DFT results

| compound | space group | case | functional | remark | result |
|---|---|---|---|---|---|
| Zn2CrS4 | #40 | - | rev-vdW-DF2 | - | density 3.438 g/cm³; mean distance to the nearest neighbour 2.238 Å; lattice constant a 7.809 Å; lattice constant b 7.776 Å; lattice constant c 9.894 Å |
| W3Ag2Ni | P4/mmm | - | HSE06 | - | formation energy 0.64 eV/atom |
| Y4GaAlN6 | #12 | - | mBEEF | doubtful: it includes the strain energy of another functional's geometry | formation energy -1.33 eV/atom |
| Zr3TiHf2Ge4 | Amm2 | - | r²SCAN+rVV10 | - | volume 18.5 Å³/atom |
| C5FeO5 | #15 | 1 GPa | HSE06+D3 | doubtful | hole mass (harmonic mean over directions) 5.763 m_e |
| ScPtCuAl | #216 | - | PET-OMat-S (machine-learned potential) | - | longitudinal speed of sound in a polycrystal 4.330 km/s; transverse speed of sound in a polycrystal 1.667 km/s; elastic Debye temperature 225.0 K |
| Ru6PtNi2 | #164 | in the unit cell of Fe6PtNi2 | r²SCAN | - | density of states within about 0.2 eV of the Fermi level 1.068 states/eV per atom |
| C10H6Cl2N2S2 | #2 | - | HSE06+D3 | - | mean electron effective mass 1.05 m_e |
| Mo4C3 | #166 | - | HSE12+SOC | - | density of states within about 0.2 eV of the Fermi level 0.323 states/eV per atom |
| La2YIn3S6 | #12 | (010) plane strained biaxially by +0.75% | PET-OMat-S (machine-learned potential) | - | volume 28.4 Å³/atom |
| Ba2MgAgAl4 | #12 | uniaxial [010] strain of +0.8% | TM | - | density of states within about 0.2 eV of the Fermi level 0.698 states/eV per atom |
| nitronium nitrate (N2O5) | - | 1 GPa | evGW@r²SCAN | - | theoretical smallest direct gap 7.393 eV |
| LaHBrI | P-3m1 | - | r²SCAN+D3(BJ) | - | theoretical smallest direct gap 3.664 eV |
| ZnB2SiO6 | R-3 | - | r²SCAN | - | density 4.253 g/cm³; mean distance to the nearest neighbour 1.494 Å; lattice constant a 4.504 Å; lattice constant c 14.07 Å; mean distance from the Zn site to its 6 nearest neighbours 2.136 Å |
| GaB4AsSb4 | #8 | (001) plane strained biaxially by -2.4% | mBEEF | - | density of states within about 0.2 eV of the Fermi level 0.037 states/eV per atom |
| scheelite ZrGeO4 | - | +2.25% shear deformation between [100] and [001] | SevenNet-l3i5 (machine-learned potential) | - | energy relative to the unstrained cell 1.108 meV/atom; shear stress 1.453 GPa |
| MnFe3Ga4 | #146 | - | PBEsol | - | formation energy -0.11 eV/atom |
| NiFe | Pm-3m | - | optB86b-vdW | - | formation energy 0.10 eV/atom |
| CrFe3Te4 | #215 | (001) plane strained biaxially by -3% | CHGNet 0.3.0 (machine-learned potential) | - | volume 20.8 Å³/atom |
| KSnTe2 | #140 | - | optB86b-vdW | - | theoretical band gap 0.00 eV |
| Hf2CrN | P63/mmc | - | PET-OMat-S (machine-learned potential) | not the ground state | lowest optical phonon at the zone centre (negative if imaginary) 39.14 cm⁻¹ |
| Sr2Cu2Al | #166 | (0001) plane strained biaxially by -1.2% | r²SCAN+SOC | doubtful | energy relative to the unstrained cell 3.354 meV/atom |
| SrSnN2O8 | #12 | - | r²SCAN | - | formation energy -0.93 eV/atom |
| SrBiFeNbO6 | R3 | - | PBEsol+SOC | - | net magnetic moment 0.40 μB/atom |